- P_Si–H complex near the interface between SiO2 and the polar faces of 4H-SiC, 0.8 Å from the SiO2/4H-SiC(0001) Si-face interface (interface 1), on the 4H-SiC side: r²SCAN (remark: one site in one model; shallow levels aren't counted; its depth differs with its charge) trap charge state in equilibrium with EF at Ev of 4H-SiC 2 e, stable charge state at the CBM of 4H-SiC 0.00 e